{"compound": "uncovered (1̄11) face of HfO₂ in the monoclinic phase", "system": "one impact of a neutral 25 eV F atom, at normal incidence, lateral offsets 0.80 Å from O (1.2 Å down from the top) and 1.59 Å from Hf (1.2 Å down from the top), surface at 0 K, at F_max on the projectile", "method": "PBEsol on r2SCAN geometries", "remark": "not checked against measurements; one trajectory, not a mean", "potential energy relative to the slab at rest and the projectile at infinity [eV]": 8.55}
{"compound": "Si(100)-(2×1), with one H on each dimer atom", "system": "one impact of a neutral 50 eV Ar atom, incident at 55° from the normal, on a line that passes 1.07 Å from H 1.4 Å above the top and 1.85 Å from Si at the top, slab at 0 K, at the moment of the greatest force on the projectile", "method": "RPBE on r2SCAN geometries", "remark": "not checked against measurements; one trajectory, not a mean", "potential energy relative to the slab at rest and the projectile at infinity [eV]": 20.94}